Simulation summary

When ZrPtSi (Pnma, No. 62) is calculated with HSE06, the computed bandgap is 0.00 eV.
When ordered ScTa0.5Nb0.5O4 (P2, No. 3) is calculated with PBE, the computed bandgap is 3.72 eV.